First-principles data

| Compound | Symmetry | System | Method | Remark | Result |
|---|---|---|---|---|---|
| Be2 Cd1 Se3 | Fdd2 | Cd$_\text{Se}$, Wyckoff position 16b at (0.03, 0.42, 0.62), most favourable chemical potential limit for the defect | r2SCAN with HSE06 band edges | - | defect formation energy at the valence band maximum (q = -4) 16.29 eV |
| PZT 25/75 (Pb$_{4}$ZrTi$_{3}$O$_{12}$) | I4mm | N$_\text{O}$, Wyckoff position 8d at (0.25, 0, 0.82) | r2SCAN with HSE06 band edges | - | ZPL position for electron capture by a center of charge 0 2.60 eV; reorganisation energy λ for electron capture by a centre of charge 0 0.99 eV; mean phonon energy E$_{ph}$ for capture of an electron by the 0 charge state 54 meV; lower-bound Huang-Rhys factor for capture of an electron by the defect with charge 0 18.2; classical barrier for electron capture by multiphonon emission at a center of charge 0 0.66 eV; luminescence peak if a centre of charge 0 captures an electron radiatively 1.61 eV |
| fluorite-type calcium difluoride | - | Cu$_\text{i}$ diffusion, doubly positive, unpaired electrons: 1 | HSE06 | - | 3D migration energy barrier E$_{m}$ 1.98 eV |
| rutile GeO2 | P42/mnm | F on O's site next to N on O's site | HSE06 | - | pair binding energy (energy cost of separating the pair) for E$_{F}$ at midgap 0.36 eV; pair binding energy (energy cost of separating the pair) for E$_{F}$ at the CBM 0.72 eV; pair binding energy (energy cost of separating the pair) for neutral pair from neutral constituents 2.23 eV |
| Al1 Ga1 N2 | P3m1 | N vacancy hopping, ion charge: -3, path: the easiest | HSE06 on a learned potential's paths | - | E$_{m}$ 2.94 eV |
| Cu4Zr7S16 | R3m | F on S's site, site 9b at 0.17 0.83 0.26, in the growth that favours it most | r2SCAN with HSE06 band edges | - | defect formation energy at the valence band maximum (q = +1) -0.48 eV; defect formation energy at the valence band maximum (q = 0) 0.60 eV |
| monoclinic zirconium(IV) oxide | - | C$_\text{i}$ diffusion, net charge +4 | RPA+ on HSE06's orbitals | this method missed its lab check | E$_{mig}$ for diffusion along [0 0 1] 0.80 eV |
| K2NiF4-type calcium orthosilicate | - | Ca$_\text{i}$, at the allowed chemical potentials that minimize its formation energy | r2SCAN with HSE06 band edges | further charges may be stable | defect formation energy at the valence band maximum (q = +2) -0.34 eV; defect formation energy at the valence band maximum (q = +1) 4.81 eV; defect formation energy at the valence band maximum (q = 0) 10.45 eV |
| CaCuAuSi2 | I-4m2 | (112) surface, ending in Si over CaCuAu | r2SCAN | - | perpendicular relaxation of the outermost silicon atoms away from the slab's central plane 0.10 Å |
| Ag1 Cr1 F6 | P$\bar{1}$ | - | r2SCAN+U+rVV10 | - | Cr–F nearest-neighbor distance 1.78 Å; Ag–F nearest-neighbor distance 2.09 Å |
| Hg1 Mg1 Se2 | P3m1 | H$_\text{i}$ | DD-RSH-CAM | - | (+/0) thermodynamic transition level above the valence band edge 1.62 eV; (+/0) thermodynamic transition level below the conduction band edge 0.00 eV |
| hafnium(IV) oxide (HfO$_{2}$) | Pca2$_{1}$ | Y$_\text{Hf}$–Zr$_\text{Hf}$ pair | r2SCAN | - | (+/0) thermodynamic transition level above the valence band edge -0.11 eV; (0/−) thermodynamic transition level above the valence band edge 0.00 eV |
| Sr2MgSb2 | Cmc21 | Ho on Sr's site, site 4a at 0 0.03 0 | r2SCAN+rVV10 with HSE06 band edges | 4f levels left out | (+/0) thermodynamic transition level above the valence band edge 1.34 eV; (+/0) thermodynamic transition level below the conduction band edge 0.02 eV |
| cupric tungstate (CuWO$_{4}$) | P$\bar{1}$ | (001) slab, O termination above Cu | r2SCAN | - | bulk CBM minus lowest unoccupied surface-state energy 0.78 eV; scalar surface stress ½ Tr f (positive if tensile) 0.6 N/m |
| F6 Pd1 Rb2 | Fm$\bar{3}$m | Sr$_\text{Rb}$ | r2SCAN with HSE06 band edges | further charges may be stable; Its formation energy is below zero at every Fermi level, so either the crystal takes up this defect in bulk, or a competing phase that would limit it isn't listed | (+/0) thermodynamic transition level above the valence band edge 2.23 eV; (+/0) thermodynamic transition level below the conduction band edge 2.38 eV |
| strontium monoaluminate (SrAl$_{2}$O$_{4}$) | C2 | (001) slab, Al termination above O, from the bulk band edges | r2SCAN | - | electron affinity χ 2.00 eV |